Simulation summary

Compound & Space group & System & Theory & Remark & Result \\
\hline
monoclinic Al$_{7}$N$_{8}$Sc & Cm & Pb atom occupying a Sc lattice site ($\mathrm{Pb_{Sc}}$), atomically ordered alloy & r2SCAN with HSE06 band edges & a charge may not be stable; this method missed its lab check on levels & E$_{ZPL}$ (hole capture, initial charge 0) 3.70 eV; Franck-Condon shift d$_{FC}$ for capture of a hole by a center of charge 0 0.76 eV; ⟨ħω⟩ (h⁺ capture, initial q = 0) 75 meV; Huang–Rhys factor S (lower bound, hole capture, q = 0) 10.2; classical barrier for nonradiative hole capture in charge state 0 2.83 eV; photoluminescence linewidth at 300 K for recombination of a valence-band hole with the defect in charge state 0 0.59 eV \\
zinc blende aluminium phosphide & F$\bar{4}$3m & vanadium atom occupying an Al lattice site & hybrid DFT (HSE06) & this method missed its lab check on levels & E$_{ZPL}$ (hole capture, initial charge -1) 2.05 eV; Franck-Condon shift d$_{FC}$ for capture of a hole by a center of charge -1 0.22 eV; ⟨ħω⟩ (h⁺ capture, initial q = -1) 44 meV; Huang–Rhys factor S (lower bound, hole capture, q = -1) 5.1; classical barrier for nonradiative hole capture in charge state -1 3.78 eV; emission peak energy for radiative hole capture in charge state -1 1.83 eV \\
monoclinic Al$_{7}$BN$_{8}$ & Cm & Co atom occupying a B lattice site ($\mathrm{Co_{B}}$), atomically ordered alloy & hybrid DFT (HSE06) & this method missed its lab check on levels & zero-phonon line (ZPL) for electron capture at q = 0 3.46 eV; structural relaxation energy after a defect of charge 0 captures an electron 0.68 eV; average phonon energy for electron capture in charge state 0 89 meV; S (Huang–Rhys, lower bound) for e⁻ capture at q = 0 7.7; classical barrier for nonradiative electron capture in the 0 charge state 2.82 eV; peak photon energy emitted if electron capture by the 0 charge state is radiative 2.77 eV \\
rhombohedral Bi$_{3}$SbTe$_{6}$ & R$\bar{3}$m & interstitial Cr atom ($\mathrm{Cr_{i}}$), atomically ordered alloy & DD-RSH-CAM & a lower state may be missing; this method missed its lab check on levels & E$_{ZPL}$ (hole capture, initial charge +1) 0.36 eV; Franck-Condon shift d$_{FC}$ for capture of a hole by a center of charge +1 0.12 eV; emission peak energy for radiative hole capture in charge state +1 0.23 eV; photoluminescence linewidth at 300 K for recombination of a valence-band hole with the defect in charge state +1 0.19 eV \\
HfZrO4 & Cmmm & Ca on Hf's site & r2SCAN with HSE06 band edges + a polaron self-interaction correction & - & zero-phonon line (ZPL) for electron capture at q = -1 4.45 eV; structural relaxation energy after a defect of charge -1 captures an electron 1.36 eV; average phonon energy for electron capture in charge state -1 51 meV; S (Huang–Rhys, lower bound) for e⁻ capture at q = -1 26.9; classical barrier for nonradiative electron capture in the -1 charge state 1.75 eV; PL band width W(300 K) for electron capture by the -1 state 0.71 eV \\
triclinic Ge$_{4}$SSe$_{3}$ & P$\bar{1}$ & Ir atom occupying a Ge lattice site ($\mathrm{Ir_{Ge}}$), ordered alloy, host site 2i (neighbors: 1 × S, 2 × Se, ⟨d⟩ = 2.53 Å) & DD-RSH-CAM & a charge may not be stable & zero-phonon line (ZPL) for electron capture at q = +1 0.76 eV; structural relaxation energy after a defect of charge +1 captures an electron 0.27 eV; average phonon energy for electron capture in charge state +1 23 meV; S (Huang–Rhys, lower bound) for e⁻ capture at q = +1 12.2; classical barrier for nonradiative electron capture in the +1 charge state 0.21 eV; peak photon energy emitted if electron capture by the +1 charge state is radiative 0.48 eV \\
molybdite (molybdenum(VI) oxide) & - & interstitial Cu atom ($\mathrm{Cu_{i}}$) & hybrid DFT (HSE06) & a lower state may be missing; a less sure level; this method missed its lab check on levels & E$_{ZPL}$ (hole capture, initial charge +1) 2.28 eV; Franck-Condon shift d$_{FC}$ for capture of a hole by a center of charge +1 1.08 eV; ⟨ħω⟩ (h⁺ capture, initial q = +1) 68 meV; classical barrier for nonradiative hole capture in charge state +1 0.33 eV; emission peak energy for radiative hole capture in charge state +1 1.20 eV; photoluminescence linewidth at 300 K for recombination of a valence-band hole with the defect in charge state +1 0.69 eV \\
YAG (yttrium aluminum garnet) & - & Se atom occupying an O lattice site ($\mathrm{Se_{O}}$) & r2SCAN with HSE06 band edges & a charge may not be stable & zero-phonon line (ZPL) for electron capture at q = +1 4.03 eV; structural relaxation energy after a defect of charge +1 captures an electron 1.20 eV; average phonon energy for electron capture in charge state +1 64 meV; S (Huang–Rhys, lower bound) for e⁻ capture at q = +1 18.7; classical barrier for nonradiative electron capture in the +1 charge state 1.67 eV; PL band width W(300 K) for electron capture by the +1 state 0.71 eV \\